{"formula": "cubic WSBr", "sg": "F-43m", "case": "vanadium on the W site, 1-in-8 replacement", "xc": "MACE-MPA-0 (machine-learned potential)", "substitution energy E_sub [eV]": -1.51}